Within r2SCAN with HSE06 band edges, a magnesium substitutional on aluminum in kyanite (Al2SiO5) (atomic position 2i: 0.45, 0.7, 0.7) (remark: further charges may be stable) is found to have an unpaired-spin count for q = 0 of 1 and an unpaired-spin count for q = -1 of 0.00.
Within r2SCAN with HSE06 band edges, a lithium substitutional on zinc in Sr3ZnPtO6 (R-3c) (remark: further charges may be stable) is found to have an unpaired-spin count for q = 0 of 1 and an unpaired-spin count for q = -1 of 0.00.
Within r2SCAN with HSE06 band edges, a silicon vacancy in Si2ON2 (Cmc2_1) (remark: further charges may be stable) is found to have an unpaired-spin count for q = +1 of 1, an unpaired-spin count for q = 0 of 0.00, an unpaired-spin count for q = -2 of 0.00, an unpaired-spin count for q = -3 of 1 and an unpaired-spin count for q = -4 of 0.00.
Sr on Au's site in SrAu2O4 (I41/a) was studied in r2SCAN with HSE06 band edges (remark: further charges may be stable), where its unpaired-spin count for q = 0 equals 1 and its unpaired-spin count for q = -1 equals 0.00.
The lanthanum self-interstitial in alpha-La2W2O9 was studied in r2SCAN with HSE06 band edges, where its unpaired-spin count for q = +3 equals 0.00, its unpaired-spin count for q = +2 equals 1, its unpaired-spin count for q = +1 equals 0.00 and its unpaired-spin count for q = 0 equals 1.
Within r2SCAN+rVV10 with HSE06 band edges, a nitrogen substitutional on sulfur in Mg3Se2S (Cc) (remark: further charges may be stable) is found to have an unpaired-spin count for q = 0 of 1 and an unpaired-spin count for q = -1 of 0.00.
A strontium substitutional on silver in CsAgO (I4/mmm) was studied in r2SCAN+rVV10 with HSE06 band edges, where its unpaired-spin count for q = +1 equals 0.00 and its unpaired-spin count for q = 0 equals 1.
Al on Se's site in chalcopyrite CuAlSe2 (I-42d) was studied in r2SCAN with HSE06 band edges, where its unpaired-spin count for q = +1 equals 0.00, its unpaired-spin count for q = 0 equals 1 and its unpaired-spin count for q = -1 equals 0.00.
Sr on Y's site in cubic Y2O3 (Ia-3) (site 8a at 0 0 0) was studied in r2SCAN with HSE06 band edges (remark: further charges may be stable), where its unpaired-spin count for q = 0 equals 1 and its unpaired-spin count for q = -1 equals 0.00.
A carbon substitutional on oxygen in bodieite (Bi2(SO4)(TeO3)2) (Wyckoff site 8f, x = 0.2, y = 0.39, z = 0.01) was studied in r2SCAN with HSE06 band edges (remark: further charges may be stable), where its unpaired-spin count for q = +4 equals 0.00, its unpaired-spin count for q = +3 equals 1, its unpaired-spin count for q = +2 equals 0.00 and its unpaired-spin count for q = -2 equals 0.00.
A titanium vacancy in Sr2TiO(PO4)2 (Cc) was studied in r2SCAN with HSE06 band edges, where its unpaired-spin count for q = -4 equals 0.00.
A nickel substitutional on zirconium in Ba6SrZr(BO3)6 (R-3) was studied in r2SCAN with HSE06 band edges (remark: further charges may be stable), where its unpaired-spin count for q = 0 equals 0.00, its unpaired-spin count for q = -1 equals 1, its unpaired-spin count for q = -2 equals 2, its unpaired-spin count for q = -3 equals 1 and its unpaired-spin count for q = -4 equals 2.
A zinc antisite on the barium site in BaZn2Si2O7 (Cmcm) was studied in r2SCAN with HSE06 band edges, where its unpaired-spin count for q = +1 equals 1, its unpaired-spin count for q = 0 equals 0.00, its unpaired-spin count for q = -1 equals 1 and its unpaired-spin count for q = -2 equals 0.00.
Within r2SCAN+rVV10 with HSE06 band edges, the antimony self-interstitial in hexagonal antiperovskite Ba3SbN is found to have an unpaired-spin count for q = +2 of 1, an unpaired-spin count for q = +1 of 0.00 and an unpaired-spin count for q = -1 of 0.00.
Within r2SCAN+rVV10 with HSE06 band edges, Se on Al's site in Ag2Al2TeSe3 (C2) (remark: further charges may be stable) is found to have an unpaired-spin count for q = +1 of 0.00, an unpaired-spin count for q = 0 of 1, an unpaired-spin count for q = -1 of 0.00 and an unpaired-spin count for q = -3 of 0.00.
An antimony substitutional on tellurium in Cs2Te2 (Pbam) was studied in r2SCAN+rVV10 with HSE06 band edges, where its unpaired-spin count for q = 0 equals 1 and its unpaired-spin count for q = -1 equals 0.00.